Calculated properties

compound	space group	system	functional	remark	result
epitaxial Mg film lattice-matched in plane to the bare TiN(100) substrate	-	2 monolayers	r2SCAN+rVV10	-	work function 3.48 eV; shortest distance between the first layer and substrate N atoms 2.16 Å; layer-resolved Hirshfeld spin moment per atom of the top layer, absolute value 0.00 Bohr magnetons
amorphous In-Ga-Zn oxide (In:Ga:Zn = 1:3:6)	-	9 O atoms (those within 4 Å of the defect) at interstitial H (charge -1; as H on metal; nearest metals Zn at 1.6 Å, Zn at 1.7 Å, Ga at 2.3 Å, Zn at 2.9 Å and Zn at 3.0 Å)	r2SCAN	not checked against measurements; a learned potential made the glass; usually not the lowest form at this charge; without the cell's charged background, about 0.2 eV higher per unit of positive charge	average O 1s XPS binding-energy shift (initial-state approximation, referenced to the same atoms without the defect) 0.07 eV
one Ag atom on free-standing pristine monolayer h-BN, at 6% biaxial tension	-	-	r2SCAN+rVV10	not checked against measurements	permeation barrier across the sheet, referenced to the landing site 6.03 eV
polar orthorhombic (Pca21) HfO2 with Si on 6.25% of the cation sites	-	(001) film at 0% biaxial strain, one quasi-random Hf30Si2O64 cell, uniform polarization reversal with oxygen crossing the cation planes, through Pbcm	HSE06 on r2SCAN+rVV10 geometries	-	calculated energy band gap (at the transition state) 5.7 eV
the gas-phase dissociative electron attachment e⁻ + MgHCl → MgCl + H⁻	-	-	ωB97M-V//ωB97X-D3(BJ)	not checked against measurements	Eth (thermochemical, 0 K) 2.28 eV
Sc in place of Ga paired with a vacancy of N at the 180° domain wall on (21-30) in wurtzite GaN	-	an IDB* with a kink every 2½ cells, whose step moves those kinks, charge +1, defect at (0.333, 0.667, 0) and (0.333, 0.667, -0.5) of the non-polar parent's cell, one defect per 87 Å² of wall	r2SCAN+rVV10	not checked against measurements; uncorrected for its images' field, which can attract the wall	activation energy for the domain wall to step through the defect (easier direction) 0.550 eV; barrier to the wall stepping through the defect in the less favorable direction 0.555 eV; maximum cumulative energy rise as the domain wall passes the defect, easier direction 1.565 eV; largest overall uphill energy for the domain wall to get past the defect, harder of the two directions 1.622 eV
amorphous 2:1:3 indium-gallium-zinc oxide	-	O atom (bonded to 3 In; to 4 In without the defect; 2.39 Å from the defect) at an O vacancy (charge +2; the missing O was bonded to 2 In, 1 Ga and 1 Zn; nearest metals In at 2.4 Å, In at 2.5 Å, Zn at 2.6 Å, Ga at 2.8 Å and Zn at 2.9 Å)	r2SCAN	not checked against measurements; a learned potential made the glass; without the cell's charged background, about 0.2 eV higher per unit of positive charge; with the core hole its sign may differ	O 1s binding energy shift in the initial-state approximation, relative to the O mean in the pristine film -0.18 eV; O 1s binding energy shift without final-state effects, relative to the same atom in the absence of the defect 0.30 eV
Ir(MeCp) adsorbed on Ir(111)	-	-	r2SCAN+rVV10//rev-vdW-DF2	the same calculation in rev-vdW-DF2 missed its lab check	energy of formation from Ir(s), CH4(g) and H2(g) 5.79 eV
O2 on unpassivated, bare Ru(0001)	-	coverage 0.99 per nm², intact	r2SCAN+rVV10	this method missed its lab check; a lower site may have been missed; at best metastable, as a reacted form is lower in r2SCAN+rVV10	Ead (negative values indicate attraction to the surface) -2.27 eV
Cu_6 cluster supported on a MoTe2 monolayer	-	lowest form found, unreacted with the surface	PBEsol	the same calculation in r2SCAN+rVV10 missed its lab check; the program warned about an electronic state	energy to remove one atom from the cluster as an isolated adatom 1.87 eV
water-solvated [Ti(C4H6NO4)(OH)3(H2O)] complex	-	octahedral, singlet, ligand bound by 1 amine N and 1 carboxyl O, protonated at carboxyl O; ligand, in any protonation state: L-aspartate	ωB97M-V/SMD//B3LYP-D4 with 12 explicit outer waters	-	summed IAO partial charge of the outer waters 0.01 e
hydroxylated m-ZrO2(-111) at a bridging OH coverage of 4.5 nm⁻²	-	surface O atom (bonded to H and 2 Zr; donating an H bond to O; 0.3 Å below the adsorbate-free surface's top heavy atom) beside intact adsorbed HCOOH, coverage 0.75 per nm²	PBEsol ΔSCF on r2SCAN+rVV10 geometries	its lab check passed, but had no case like this; at best metastable, as a reacted form is lower; a bond of the surface opens	EB(O 1s) (adsorbate-free surface E_vac = 0, calibrated to one experimental line) 535.44 eV; binding energy offset of the oxygen 1s photoemission peak from the substrate's own peak 0.61 eV
Cl-atom loss on electron ionization of gaseous AsOCl2 (products: AsOCl⁺ + Cl + 2 e⁻)	-	-	PBE0-D3(BJ)//ωB97X-D3(BJ)	not checked against measurements	Eth (thermochemical, 0 K) 12.06 eV
methylated a-SiO2 (SiOCH model) with 2.8 Si-CH3 and 1.4 OH per nm²	-	reaction O-H* + Mo(NtBu)2(NMe2)2 → O-Mo(NtBu)(NHtBu)(NMe2)2* (Mo(NtBu)2(NMe2)2 = bis(tert-butylimido)bis(dimethylamido)molybdenum), 1.45 nm² cell	HSE06-D3(BJ)//r2SCAN+rVV10	not checked against measurements; one patch of a glass that a learned potential made; the slab may have a lower form	final-state energy with products adsorbed, relative to reactants at infinite separation -1.28 eV
CH3Cl adsorbate on Mo(111)	-	-	detailed balance with unit sticking on rev-vdW-DF2	this method missed its lab check on binding energies	base-10 logarithm of the desorption rate constant in s⁻¹ at 200 °C 8.9; base-10 logarithm of the desorption rate constant in s⁻¹ at 300 °C 9.8; base-10 logarithm of the desorption rate constant in s⁻¹ at 400 °C 10.4
C54-Si2Ti	-	with a the shortest axis and c the longest	PBEsol	not checked against measurements	ħ²ω_p² (Drude, E ∥ a) 27.9 eV²; (ħω_p,b)² 27.5 eV²; squared Drude plasma frequency (ħω_p)² along c 24.2 eV²
gaseous SnMe3Br⁻	-	doublet, anion of: bromotrimethyltin	ωB97X-D3(BJ)	-	max. Hirshfeld spin population per Me ligand 0.18; Hirshfeld spin on Br 0.19
CuHf4P	P4/mcc	r2SCAN structure	r2SCAN+SOC + Boltzmann transport with a constant mean free path	not checked against measurements	transverse Lorentz-force magnetoresistance Δρ/ρ (mean over three axes, B × MFP = 100 T nm) 4.7 %; transverse Lorentz-force magnetoresistance Δρ/ρ (mean over three axes, B × MFP = 1000 T nm) 100 %; orbital contribution to the longitudinal magnetoresistance at Bλ = 100 T nm, averaged over x, y and z 2.0 %; orbital contribution to the longitudinal magnetoresistance at Bλ = 1000 T nm, averaged over x, y and z 26 %
Co(CH2CHCH2)(CO) adsorbed on Co/Si-terminated CoSi2(110)	-	-	rev-vdW-DF2	-	net atoms-in-molecules (AIM) charge of the adsorbate -0.83 e; ΔΦ upon adsorption (1 adsorbate per 1.21 nm²) -0.32 eV; highest harmonic wavenumber of the adsorbate 3095 cm-1
rutile TiO2 with 1 Mg for Ti and 1 O vacancy in 8 formula units	-	lowest arrangement found, (110) film clamped to the lattice of MoO2, space group P1	LDA	not checked against measurements; for one orientation of the dopants	strain energy E_strain relative to the zero-stress cell 191.3 meV per formula unit; ½(σ11 + σ22) in the film plane (positive when tensile) -5.5 GPa; in-plane epitaxial strain applied through basal lattice constant a (positive for tension) 5.46 %; film in-plane strain set through cell parameter c (positive in tension) -6.57 %
missing oxygen atom in the amorphous Ga2O3 network	-	180-atom sample no. 5	HSE06 (relaxed in HSE06) + transition-state theory with r2SCAN prefactors	a learned potential made the glass; not checked against measurements	log10 of the defect diffusion coefficient in cm²/s for charge state +2 at 100 °C -27.8; log10 of the defect diffusion coefficient in cm²/s for charge state +2 at 200 °C -21.9; log10 of the defect diffusion coefficient in cm²/s for charge state +2 at 300 °C -18.1; log10 of the defect diffusion coefficient in cm²/s for charge state +2 at 400 °C -15.5
D022 Al3Hf	-	-	RPBE + Boltzmann transport with electron-phonon scattering	the same calculation in r2SCAN missed its lab check	ρph along the a axis at 295 K 10.3 μΩ·cm; electron-phonon resistivity at 295 K along [001] 11.1 μΩ·cm; electron-phonon resistivity ρe-ph at 295 K (inverse of the orientationally averaged conductivity) 10.5 μΩ·cm; electron mean free path λ at 295 K, from the ρλ product and the phonon-limited resistivity 14.7 nm
clean α-Al2O3(0001) surface	-	ordered monolayer of the amine C6H7N (R-NH2 → RNH2*, R = phenyl), 3.41 molecules per nm², 2 per cell	rev-vdW-DF2	this kind of calculation missed its lab check; such tilts were far too large	tail tilt ⟨θ⟩ from the surface normal 50 deg
F-covered amorphous HfO2 (6.7 F atoms/nm²)	-	reaction Hf* + 4 F* + 4 HNMe2(g) → Hf vacancy + Hf(NMe2)4(g) + 4 HF(g) at a top Hf atom (originally bonded to 5 F and 1 O), 1.19 nm² cell	HSE06-D3(BJ)//r2SCAN+rVV10	r2SCAN+rVV10 missed its lab check on which materials etch; one patch of a glass that a learned potential made; the surface is metastable, as it has a lower form	net reaction energy per atom removed 8.49 eV